First-principles data

We ran r2SCAN on Th2FeSi3 (space group P6/mmm) and found that its magnetic moment is 0.00 μB per atom.

When ScPt3H (space group Pm-3m) is calculated with r2SCAN, the magnetic moment is 0.00 μB per atom.